{"compound": "Si(111), with one F on each top Si atom", "system": "etch step (*Si)2SiF2 + HCl(g) → (*Si)SiClF2 + *SiH (HCl breaking the Si-Si back bond; once the site has reacted with 1 F2), 1.15 nm² cell", "method": "r2SCAN+rVV10", "remark": "an adsorbed atom starts beneath the surface", "change in the slab's outward dipole per simulation cell on going from the unreacted surface to the saddle point [e Å]": -0.08, "Hirshfeld charge on the reacting Cl atom at the transition state [e]": -0.06, "Hirshfeld charge on the reacting H atom at the transition state [e]": -0.02}
{"compound": "amorphous SiO2 with 1.4 free OH per nm²", "system": "etch step (*O)SiF3 + HF(g) + H2O(g) → *OH + H2O(g) + SiF4(g) (HF breaking the last Si-O back bond, with H2O as the proton's relay; once the site has reacted with 2 HF), at the Si that starts bonded to F at 1.56, F at 1.57, F at 1.58 and O at 1.59 Å, whose 1.59 Å bond breaks, 1.45 nm² cell", "method": "r2SCAN+rVV10", "remark": "one patch of a glass that a learned potential made; one site of one small amorphous model; the surface is metastable, as it has a lower form", "dipole moment change Δμ_z per cell (z pointing out of the surface, after minus before the step, any volatile product removed) [e Å]": 0.27}
{"compound": "Cl-terminated Ge(100)-(2×1) (one Cl per dimer atom)", "system": "etch step (*Ge)2(*GeCl)GeCl + HF(g) → (*Ge)2GeClF + *GeHCl (HF breaking the Ge-Ge dimer bond), lateral cell size: 1.28 nm²", "method": "r2SCAN+rVV10", "change in the slab's outward dipole per simulation cell on going from the unreacted surface to the saddle point [e Å]": 0.02, "Hirshfeld charge on the reacting F atom at the transition state [e]": -0.10, "Hirshfeld charge on the reacting H atom at the transition state [e]": 0.09, "shift in the cell's outward dipole moment in the adsorbed-product state, referenced to the surface before the step [e Å]": -0.04}
{"compound": "β-Si3N4(0001) with Cl and NH coverages of 6.0 and 6.0 nm⁻²", "system": "etch step (*N)2(*NH)SiCl + HCl(g) → (*N)2SiCl2···*NH2 (HCl adding across the Si-N back bond (to *NH)), lateral cell size: 1.50 nm²", "method": "r2SCAN+rVV10", "change in the slab's outward dipole per simulation cell on going from the unreacted surface to the saddle point [e Å]": -0.46, "shift in the cell's outward dipole moment in the adsorbed-product state, referenced to the surface before the step [e Å]": -0.26}